Computed values

[a mean-field microkinetic model on RPBE//rev-vdW-DF2 (worse than guessing on published processes)] thermal ALD of HfSi on Si-terminated HfSi(210) (axes b < c < a) from Hf(CH3O)(MeCp)2(CH3), then SiH3Cl, doses: 10 Pa for 2 s then 100 Pa for 10 s, with 5 s purges (remark: this model missed its lab check; the model has no sink for the precursor's carbon, so any that stays limits growth; no growth of HfSi; that may be false, as this functional puts deposition too far uphill): net growth per cycle (GPC) of Hf at 100 °C = 0.00 atoms/nm², net growth per cycle (GPC) of Si at 100 °C = 0.00 atoms/nm², net growth per cycle (GPC) of Hf at 200 °C = 0.00 atoms/nm², net growth per cycle (GPC) of Si at 200 °C = 0.00 atoms/nm², net growth per cycle (GPC) of Hf at 300 °C = 0.00 atoms/nm², net growth per cycle (GPC) of Si at 300 °C = 0.00 atoms/nm²